First-principles data

Q: What does DFT (LDA) give for wurtzite AlN with Be on 25% of the cation sites and Sn on 25% of the cation sites (stress-free, one quasi-random Al24Be12Sn12N48 cell)?
A: The static permittivity perpendicular to c (at fixed strain) is 10.84 and the static permittivity along c (at fixed strain) is 12.57.

Q: What does DFT (LDA) give for wurtzite-structure AlN with 6.25% cation-site occupancy by silicon and 2.08% charge-compensating metal-site vacancies ((0001) thin film under -2% biaxial strain, one quasirandom Al44Si3N48 supercell) (remark: not checked against measurements)?
A: The static permittivity perpendicular to c (at fixed strain) is 7.99 and the static permittivity along c (at fixed strain) is 9.36.

Task: estimate the DFT-PBEsol result for wurtzite AlN with 16.7% Mg and 16.7% Hf on the cation sublattice ((0001) thin film under +3% biaxial strain, one quasirandom Al32Mg8Hf8N48 supercell) (remark: not checked against measurements).
Answer: static permittivity perpendicular to c (at fixed strain) 9.94 and static permittivity along c (at fixed strain) 16.02

Task: estimate the r²SCAN+rVV10 result for wurtzite GaN with 16.7% Mg and 16.7% Ge on the cation sublattice (zero external stress, random alloy modelled by one Ga32Mg8Ge8N48 SQS) (remark: not checked against measurements).
Answer: static permittivity perpendicular to c (at fixed strain) 9.63 and static permittivity along c (at fixed strain) 10.58

Task: estimate the DFT-PBEsol result for wurtzite AlN with Ca on 12.5% of the cation sites and Ti on 12.5% of the cation sites (stress-free, one quasi-random Al36Ca6Ti6N48 cell).
Answer: static permittivity perpendicular to c (at fixed strain) 10.28 and static permittivity along c (at fixed strain) 12.51

Q: What does DFT-PBEsol give for wurtzite Al0.67Sc0.33N containing 16.7 at.% yttrium relative to total cations ((0001) thin film under +3% biaxial strain, one quasirandom Al24Sc16Y8N48 supercell) (remark: not checked against measurements; functionals disagree widely)?
A: The static permittivity perpendicular to c (at fixed strain) is 11.93 and the static permittivity along c (at fixed strain) is 29.40.

Q: What does DFT-PBEsol give for wurtzite-type Al0.67Sc0.33N doped with beryllium on 8.33% of the cation sites and oxygen on 8.33% of the anion sites (zero external stress, random alloy modelled by one Al28Sc16Be4N44O4 SQS)?
A: The static permittivity perpendicular to c (at fixed strain) is 10.07 and the static permittivity along c (at fixed strain) is 16.01.

Q: What does DFT-PBEsol give for wurtzite-type Al0.75Sc0.25N doped with zinc on 4.17% of the cation sites and oxygen on 4.17% of the anion sites (zero external stress, random alloy modelled by one Al34Sc12Zn2N46O2 SQS)?
A: The static permittivity perpendicular to c (at fixed strain) is 9.72 and the static permittivity along c (at fixed strain) is 12.89.